First-principles data

Q: What does r2SCAN+rVV10 give for a free-standing Hf0.5Zr0.5O2 slab (parent phase: tetragonal P42/nmc, orientation: (110), cation layers: 12) (indexing cell: 3.6 × 3.6 × 5.2 Å, cation order: alternating Hf/Zr planes, adsorbates: none) (remark: not checked against measurements; it may have no barrier to the lower form; only metastable; the k-mesh can miss a band edge)?
A: The electron affinity (EA) based on the bulk conduction band edge, averaged over the top and bottom surfaces is 3.15 eV.

Task: estimate the r2SCAN+rVV10 result for a free-standing β-Ga2O3 (001) slab (C2/m phase) with 6 cation layers (12.2 × 3.0 × 5.8 Å cell setting, -2% equibiaxial strain, adsorbate-free) (remark: not checked against measurements; the k-mesh can miss a band edge).
Answer: electron affinity (EA) based on the bulk conduction band edge, averaged over the top and bottom surfaces 6.71 eV